According to a mean-field microkinetic model on rev-vdW-DF2 (worse than guessing on published processes), thermal ALD of Ni2Si on Ni-terminated δ-Ni2Si(100) (axes b < a < c) from Ni(iPr-amd)2, then Si3H8 (doses: 10 Pa for 2 s then 100 Pa for 10 s, with 5 s purges, iPr-amd: N,N'-diisopropylacetamidinate) (remark: this model missed its lab check; growth from the precursor alone may be false; the model has no sink for the precursor's carbon, so any that stays limits growth; saturation is unsure, as dense layers rebuild the surface; self-limited growth, off the film's composition, with solid C favoured; the amount may depend on the film's assumed reach) has a net Ni deposition per ALD cycle at 100 °C of 12 atoms/nm², a net Si deposition per ALD cycle at 100 °C of 24 atoms/nm², a net Ni deposition per ALD cycle at 200 °C of 29 atoms/nm² and a net Si deposition per ALD cycle at 200 °C of 58 atoms/nm².
At the a mean-field microkinetic model on RPBE//rev-vdW-DF2 (worse than guessing on published processes) level, NiSi2-on-NiSi2(111) thermal ALD (Si-terminated starting surface, Ni(PF3)4 pulse then SiH4 pulse) (doses: 10 Pa for 2 s then 100 Pa for 10 s, with 5 s purges) (remark: this model missed its lab check; no growth of NiSi2; that may be false, as this functional puts deposition too far uphill) shows a net Ni deposition per ALD cycle at 100 °C of 0.00 atoms/nm², a net Si deposition per ALD cycle at 100 °C of 0.00 atoms/nm², a net Ni deposition per ALD cycle at 200 °C of 0.00 atoms/nm², a net Si deposition per ALD cycle at 200 °C of 0.00 atoms/nm², a net Ni deposition per ALD cycle at 300 °C of 0.00 atoms/nm² and a net Si deposition per ALD cycle at 300 °C of 0.00 atoms/nm².
According to a mean-field microkinetic model on r2SCAN+rVV10//rev-vdW-DF2 (worse than guessing on published processes), thermal ALD of NiSi on Ni/Si-terminated NiSi(111) from Ni(dmap)2, then SiHCl3, then H2 (doses: 10 Pa for 2 s then 100 Pa for 10 s then 100 Pa for 10 s, with 5 s purges, dmap: 1-dimethylamino-2-propoxide) (remark: this model missed its lab check; the precursor already loosens a ligand as it lands; the model has no sink for the precursor's carbon, so any that stays limits growth; saturation is unsure, as dense layers rebuild the surface; self-limited growth, off the film's composition, with solid SiO2 favoured) has a net Ni deposition per ALD cycle at 400 °C of 0.86 atoms/nm² and a net Si deposition per ALD cycle at 400 °C of 0.43 atoms/nm².